Computed values

Si(100)-(2×1), with one F on each dimer atom, etch step (*Si)2(*SiF)Si• + CHF3(g) → (*Si)2(*SiF)SiF + CHF2(g) (the dangling bond taking F from CHF3), 1.18 nm² cell | HSE06-D3(BJ)//r2SCAN+rVV10 with a ωB97M-V cluster correction (remark: not checked against measurements) | adsorption energy before reaction (negative if bound): -0.23 eV | reaction energy (from the separated reactants to the separated products): -0.22 eV | reaction energy (from the separated reactants to the adsorbed products, before desorption): -0.47 eV | desorption energy of the gaseous product: 0.25 eV
splitting of SiH₃SiHSiH₃* into SiH₃SiH* + SiH₃* on the mixed cobalt/silicon-terminated CoSi(100) surface | r2SCAN+rVV10//rev-vdW-DF2 (remark: the same calculation in rev-vdW-DF2 missed its lab check; the slab's lower magnetic state isn't used) | activation barrier from the adsorbed reactant: 1.00 eV
low-density amorphous structure of InGaZnO₄ at 5.53 grams per cubic centimetre, In atom (bonded to 5 O at 2.10 to 2.30 Å), defect-free, quenched sample 7 | LAK on r2SCAN geometries (remark: such values missed their lab check, which had only other elements; a learned potential made the glass) | quadrupole coupling C_Q of ¹¹⁵In: 130 MHz
the aqueous oxidation of the Si-Ge bond of Si(GeH3)(OH)2-GeH3 (a cluster model of SiGe) by HO2⁻, 3 further explicit waters, etchant at 1 mol/L, multistep oxidation | r2SCAN-D4/SMD//B3LYP-D4 (remark: this method missed its lab check) | Gibbs energy of the reactant complex relative to the separated reactants (25 °C): -25.7 kJ/mol | Gibbs energy of the first transition state relative to the separated reactants (Si-O forms, 25 °C): 14.5 kJ/mol | Gibbs energy of the intermediate relative to the separated reactants (adduct, 25 °C): -13.5 kJ/mol | Gibbs energy of the second transition state relative to the separated reactants (Ge-O forms, Si-Ge breaks, O-O breaks and H transfer, 25 °C): -24.2 kJ/mol | Gibbs energy of the product complex relative to the separated reactants (25 °C): -473.0 kJ/mol
wurtzite AlN co-doped with Be (12.5% of cation sites) and Hf (12.5% of cation sites), stress-free, one quasi-random Al36Be6Hf6N48 cell | r2SCAN+rVV10 | density: 4.532 g/cm³ | effective polar phonon frequency (perpendicular to c): 609 cm-1 | effective polar phonon frequency (along c): 438 cm-1
5L WS₂ (AbA BaB AcA BaB AbA), sites lettered from the bottom, anions in capitals | optB86b-vdW (remark: not checked against measurements) | lattice constant (fixed at the lone layer's): 3.168 Å | interlayer binding energy (per interface): 25.25 meV/Å² | electrostatic potential step (vacuum above minus below): 0.0 mV | out-of-plane 2D polarization (positive upward): 0.000 pC/m
B substituting for one Ru atom in the outermost plane of stepped Ru(101̄5) | r2SCAN+rVV10 on rescaled rev-vdW-DF2 geometries (remark: the same calculation in rev-vdW-DF2 missed its lab check on pure metals) | substitution energy (B taken from gaseous BH3 minus 3/2 H2, Ru returned to solid Ru): -1.33 eV | segregation energy (from the like site 3.9 Å deep, negative if this site is favored): -2.34 eV
amorphous InGaZnO_x (In/Ga/Zn molar ratio 5/1/6), In atom (bonded to 6 O; to 5 O without the defect; 2.75 Å from the defect) at interstitial H (charge -1; as a hydroxyl; nearest metals Zn at 2.4 Å, Zn at 2.5 Å, Zn at 2.5 Å, Ga at 2.7 Å and In at 2.8 Å) | r2SCAN (remark: not checked against measurements; a learned potential made the glass; it may ionize in a larger cell; metals trap two of the electrons, and in HSE06 such forms are almost never as stable as charge +1; includes a lasting rearrangement of the glass; without the cell's charged background, about 0.2 eV higher per unit of positive charge; with the core hole its sign may differ) | initial-state In 1s binding-energy shift (relative to its element's mean in the defect-free film): 0.13 eV | initial-state In 1s binding-energy shift (relative to the same atom without the defect): -0.16 eV
180° domain wall on the (112̄0) plane in wurtzite AlN, the armchair inversion boundary, at -4% biaxial strain across the polar axis | PBEsol (remark: not checked against measurements) | wall energy: 357.9 mJ/m² | barrier for the whole wall to move one step: 428.5 mJ/m² | change in polarization across the wall: 308.6 μC/cm²
amorphous form of In₂O₃, In atom (with a share of the trapped electrons; neighbours O at 2.10, 2.11, 2.21 and 2.32 Å; nearest metal In at 2.96 Å; 1.51 Å from the defect) at an O vacancy (charge 0; the missing O was bonded to 3 In; nearest metals In at 1.5 Å, In at 2.0 Å, In at 2.3 Å, In at 3.4 Å and In at 3.6 Å) | r2SCAN (remark: a learned potential made the glass; it may ionize in a larger cell) | gain of s electrons in the atom's sphere (relative to the same atom without the defect): 0.12
a-Si₃N₄ surface at coverages of 4.3 nm⁻² for NH₂ and 4.3 nm⁻² for NH, N atom (bonded to 2 H and N, and to Si of the surface; donating an H bond to N) of intact adsorbed N2H4, coverage 0.86 per nm² | PBEsol ΔSCF on r2SCAN+rVV10 geometries (remark: not checked against measurements; one small patch, and a learned potential made the glass; the surface is metastable, as it has a lower form) | core-level N 1s binding-energy shift (relative to N bonded to 2 H and N in gaseous N2H4): -1.11 eV
gaseous Mo(C4H6)(CO)3, name: (butadiene)tricarbonylmolybdenum | r2SCAN-D4//ωB97X-D3(BJ) (remark: not checked against measurements) | vertical ionization energy: 7.81 eV | adiabatic ionization energy: 7.58 eV | vertical electron affinity: 1.41 eV | adiabatic electron affinity: 1.79 eV | anion vertical detachment energy: 2.00 eV
alpha-Al2O3 (R-3c), As on Al's site, charge +2, no free-carrier scattering, 1e20 defects/cm³ | r2SCAN + T-matrix and Boltzmann transport (remark: this method missed its lab check on dopants that give free carriers) | mean phonon-defect scattering rate from the mass change alone (2 THz): 0.26 ns⁻¹ | mean phonon-defect scattering rate from the mass change alone (3 THz): 1.8 ns⁻¹ | mean phonon-defect scattering rate from the mass change alone (4 THz): 9.2 ns⁻¹ | mean phonon-defect scattering rate from the mass change alone (6 THz): 160 ns⁻¹ | mean phonon-defect scattering rate from the mass change alone (8 THz): 88 ns⁻¹ | mean phonon-defect scattering rate from the mass change alone (12 THz): 40 ns⁻¹
Ga-Zn-O in the amorphous phase (Ga:Zn at. ratio 1:2), H atom (neighbours Ga at 1.64 Å (which has 3 O), Zn at 1.78 Å (3 O); nearest O at 2.77 and 2.78 Å) at an O vacancy holding two H (charge 0; as two H on metals; the missing O was bonded to 2 Ga and 1 Zn; nearest metals Ga at 1.8 Å, Zn at 2.0 Å, Zn at 2.5 Å, Zn at 2.6 Å and Zn at 3.5 Å) | LAK on r2SCAN geometries (remark: such values missed their lab check, which had only other elements; a learned potential made the glass; includes a lasting rearrangement of the glass) | quadrupole coupling C_Q of ²H: 0.056 MHz | field-gradient asymmetry η: 0.62
In-Ga-O in the amorphous phase (In:Ga at. ratio 3:1), In atom (neighbours O at 2.09, 2.13, 2.19, 2.28, 2.36 and 2.38 Å; nearest metal In at 3.10 Å; 4.92 Å from the defect) at an O vacancy (charge +1; the missing O was bonded to 1 In and 2 Ga; nearest metals Ga at 1.7 Å, In at 2.1 Å, Ga at 2.1 Å, Ga at 3.2 Å and In at 3.2 Å) | LAK on r2SCAN geometries (remark: a learned potential made the glass; this form is never the stable one in HSE06) | net s spin on the atom (in its PAW sphere): 0.003 electrons | net p spin on the atom (in its PAW sphere): 0.002 electrons | net d spin on the atom (in its PAW sphere): 0.000 electrons
gaseous CuCl, name: copper monochloride | PBE0-D3(BJ)//ωB97X-D3(BJ) (remark: not checked against measurements) | adiabatic ionization energy: 9.95 eV | vertical electron affinity: 1.36 eV | adiabatic electron affinity: 1.39 eV | anion vertical detachment energy: 1.53 eV